Compound & Case & Theory & Remark & Result \\
\hline
amorphous oxide of In and Ga in the atomic ratio 2:1 & In atom (bonded to 6 O; 3.50 Å from the defect) at interstitial H (charge +1; as a hydroxyl; nearest metals In at 2.6 Å, In at 2.6 Å, In at 2.8 Å, Ga at 2.8 Å and Ga at 3.0 Å) & r2SCAN & such values missed their lab check, which had only other elements; a learned potential made the glass; the sign means little, as η is near 1 & quadrupole coupling C_Q of ¹¹⁵In 211 MHz; field-gradient asymmetry η 0.95 \\
amorphous In-Zn oxide (In:Zn = 2:1) & In atom (bonded to 5 O; 3.99 Å from the defect) at an O vacancy with one H 3.8 Å away (charge -1; as H on metal; the missing O was bonded to 3 In and 1 Zn; the metals nearest to the vacant site are Zn at 1.8 Å, In at 1.8 Å, In at 2.2 Å, Zn at 2.9 Å and In at 3.2 Å) & LAK on r²SCAN geometries & such values missed their lab check, which had only other elements; a learned potential made the glass; it may ionize in a larger cell; metals trap two of the electrons, and in HSE06 such forms are almost never as stable as charge +1 & quadrupole coupling C_Q of ¹¹⁵In -147 MHz \\
amorphous In-Zn oxide (In:Zn = 5:1) & In atom (bonded to 5 O; 3.19 Å from the defect) (the lower in coupling of 2 such) at interstitial H (charge +1; as a hydroxyl; nearest metals In at 2.5 Å, In at 2.6 Å, In at 2.7 Å, In at 2.8 Å and In at 3.2 Å) & r2SCAN & such values missed their lab check, which had only other elements; a learned potential made the glass & quadrupole coupling C_Q of ¹¹⁵In 187 MHz; field-gradient asymmetry η 0.36 \\
non-crystalline In–Ga–Zn oxide with [In]:[Ga]:[Zn] = 3:1:1 & In atom (bonded to 6 O at 2.10 to 2.45 Å), melt-quench model no. 6, without defects & r²SCAN with semicore states & such values missed their lab check, which had only other elements; a learned potential made the glass & quadrupole coupling C_Q of ¹¹⁵In -146 MHz \\
non-crystalline In–Ga–Zn oxide with [In]:[Ga]:[Zn] = 2:1:3 & In atom (bonded to 4 O at 2.08 to 2.12 Å), melt-quench model no. 5, without defects & r²SCAN with semicore states & such values missed their lab check, which had only other elements; a learned potential made the glass & quadrupole coupling C_Q of ¹¹⁵In 211 MHz \\
non-crystalline In–Ga–Zn oxide with [In]:[Ga]:[Zn] = 3:2:1 & In atom (bonded to 6 O; 2.60 Å from the defect) at interstitial H (charge -1; as a hydroxyl; nearest metals In at 2.6 Å, In at 2.6 Å, Ga at 2.7 Å, In at 2.7 Å and Ga at 3.0 Å) & HSE06 on r²SCAN geometries & such values missed their lab check, which had only other elements; a learned potential made the glass; it may ionize in a larger cell; metals trap two of the electrons, and in HSE06 such forms are almost never as stable as charge +1 & quadrupole coupling C_Q of ¹¹⁵In 209 MHz \\
amorphous oxide of In and Ga in the atomic ratio 3:1 & In atom (bonded to 5 O at 2.08 to 2.25 Å), melt-quench model no. 7, without defects & LAK on r²SCAN geometries & such values missed their lab check, which had only other elements; a learned potential made the glass & quadrupole coupling C_Q of ¹¹⁵In 310 MHz \\
In$_{2}$O$_{3}$ with an amorphous structure & In atom (bonded to 6 O; 2.61 Å from the defect) at interstitial H (charge -1; as a hydroxyl; nearest metals In at 2.5 Å, In at 2.6 Å, In at 2.7 Å, In at 2.9 Å and In at 3.0 Å) & LAK on r²SCAN geometries & such values missed their lab check, which had only other elements; a learned potential made the glass; it may ionize in a larger cell; metals trap two of the electrons, and in HSE06 such forms are almost never as stable as charge +1 & quadrupole coupling C_Q of ¹¹⁵In -137 MHz \\